When gaseous Pt(CO)3(NH3)⁺ (doublet, cation of: amminetricarbonylplatinum) is calculated with ωB97X-D3(BJ), the NH3 Hirshfeld spin population is 0.08.